DFT results

When the rhombohedral Mo<sub>3</sub>Te<sub>4</sub>(01-12)/cubic Au(110) interface is calculated with r2SCAN+rVV10, the work of separation is 1.39 J/m^2, the shortest interatomic distance across the interface is 2.71 Å and the work function of the film minus that of the substrate is 0.211 eV.
When the cubic Fe<sub>4</sub>N(110)/cubic SnTe(110) interface is calculated with r2SCAN+rVV10 (remark: this method failed a lab check: work of separation), the work of separation is 2.33 J/m^2.
We ran r2SCAN+rVV10 on the cubic Pt(110)/tetragonal Y<sub>2</sub>BiO<sub>2</sub>(103) interface, fit 4 and found that its work of separation is 2.53 J/m^2, its shortest interatomic distance across the interface is 2.15 Å and its work function of the film minus that of the substrate is 1.80 eV.
When the hexagonal CuScO<sub>2</sub>(11-20)/tetragonal SrHCl(001) interface is calculated with r2SCAN+rVV10, the work of separation is 0.512 J/m^2, the shortest interatomic distance across the interface is 2.56 Å and the interfacial dipole shift is -0.395 eV.